Calculated properties

According to HSE06 (relaxed in HSE06), an interstitial O2 molecule in amorphous Ga2O3 (at a site beside a void where it rests at charge 0 as a triplet O2 molecule, with O bonded to no metal, and O bonded to no metal, Fermi level at the conduction band minimum, against O2 gas) (remark: a learned potential made the glass; not checked against measurements, and a related check on crystals missed; without dispersion; one site in one model) has a formation energy (charge 0) of 0.61 eV, a formation energy (charge -1) of -0.50 eV and a formation energy (charge -2) of -1.28 eV.
At the r2SCAN+rVV10//rev-vdW-DF2 level, PF adsorbed on Mo/N-terminated β-Mo2N(001) (remark: the same calculation in rev-vdW-DF2 missed its lab check; some starts fell apart, so it may be short-lived) shows a formation energy (against HF(g), PH3(g) and H2(g)) of -2.85 eV.
According to DD-PBE0, oxygen vacancy occupied by one hydrogen atom in low-density amorphous InGaZnO4 (ρ = 5.53 g/cm³) (average over sites, Fermi energy at the conduction band bottom, with respect to ½O2 and ½H2) (remark: a learned potential made the glass; not checked against measurements; some of its traps are shallow in r2SCAN, and may ionise in a larger cell) has a formation energy (charge -1) of 3.62 eV.
At the optB88-vdW//rev-vdW-DF2 level, SiHF2 on the Si/Ti-terminated C54 TiSi2(131) surface (a < b < c setting) (remark: the same calculation in rev-vdW-DF2 missed its lab check) shows a formation energy (against HF(g), SiH4(g) and H2(g)) of -4.01 eV.
At the r2SCAN+rVV10//rev-vdW-DF2 level, Ir(CH2CHCH)(CO)3 adsorbed on Si-terminated IrSi(011) (axes b < a < c) (remark: the same calculation in rev-vdW-DF2 missed its lab check; some starts fell apart, so it may be short-lived) shows a formation energy (against Ir(s), CH4(g), H2O(g) and H2(g)) of 8.29 eV.
According to optB88-vdW//rev-vdW-DF2, adsorbed CHCCHCCH on Mo(110) (remark: the same calculation in rev-vdW-DF2 missed its lab check) has a formation energy (against CH4(g) and H2(g)) of 3.57 eV.
According to RPBE//rev-vdW-DF2, CH3CH2CHC adsorbed on Al/Sc-terminated Al3Sc(111) (remark: the same calculation in rev-vdW-DF2 missed its lab check) has a formation energy (against CH4(g) and H2(g)) of 4.33 eV.
At the optB88-vdW//rev-vdW-DF2 level, adsorbed CHCHCHCHCHCH on W(110) (remark: the same calculation in rev-vdW-DF2 missed its lab check) shows a formation energy (against CH4(g) and H2(g)) of 3.67 eV.